Computed values

compound	space group	case	theory	remark	result
KNaO	P4/nmm, no. 129	electron carriers	r2SCAN with spin–orbit coupling	-	Seebeck coefficient (1e+18 cm⁻³ doping, 900 K) -514 μV/K; Seebeck coefficient (1e+19 cm⁻³ doping, 900 K) -318 μV/K; Seebeck coefficient (1e+20 cm⁻³ doping, 900 K) -141 μV/K
Ba4SbPO	I4mm	-	HSE06 with spin–orbit coupling	-	600 K conductivity-to-relaxation-time ratio (undoped) 9e-05 ×10¹⁸ per Ω m s; 900 K conductivity-to-relaxation-time ratio (undoped) 0.0052 ×10¹⁸ per Ω m s
Sb8Se3	R-3m, no. 166	-	r2SCAN+rVV10	-	total DOS at the Fermi energy calculated with SOC 0.06 per eV per atom
Hf6Zn6O	Fd-3m, no. 227	-	r2SCAN meta-GGA	-	atomic volume 16.1 Å³ per atom
BiCdO3	R3, no. 146	temp. 300 K	r2SCAN meta-GGA	-	κL 2.9 W/m·K; lattice thermal conductivity κ_pure of isotopically pure material 2.9 W/m·K; polycrystalline lattice thermal conductivity (100 nm grain size) 2.0 W/m·K; lattice thermal diffusivity αL 1.2 mm²/s; ρc_v 2.45 MJ/(m³ K); heat-capacity-weighted phonon–phonon linewidth in per cent of frequency 4.6
Ba2La2CoTe2O12	R-3, no. 148	temp. 600 K	r2SCAN+U	-	100 × F_cubic/F_harmonic at classical thermal displacements 21; percentage contribution of four-phonon processes to the scattering of heat-carrying phonons 15; wave-like tunneling share of κL in percent 30
tin(II) telluride	Pnma, no. 62	electron carriers	r2SCAN with spin–orbit coupling	The undoped crystal's own electrons and holes change the coefficient by 10 μV/K or more up to 10¹⁸ per cm³ at 300 K, up to 10¹⁹ at 600 K and up to 10¹⁹ at 900 K, and the second set's often at heavier doping and lower temperature too. Those values hang on the gap, and on giving electrons and holes the same relaxation time. r2SCAN usually makes a gap too narrow. HSE06 gives these bands a gap of 0.37 eV	Seebeck coefficient (1e+18 cm⁻³ doping, 900 K) -92 μV/K; Seebeck coefficient (1e+19 cm⁻³ doping, 900 K) -156 μV/K; Seebeck coefficient (1e+20 cm⁻³ doping, 900 K) -172 μV/K; Seebeck coefficient (1e+21 cm⁻³ doping, 900 K) -78 μV/K
PtGeTe	P213	at 300 K	r2SCAN meta-GGA	-	50% thermal conductivity accumulation frequency at 100 nm grain size 68 1/cm; 90% thermal conductivity accumulation frequency at 100 nm grain size 118 1/cm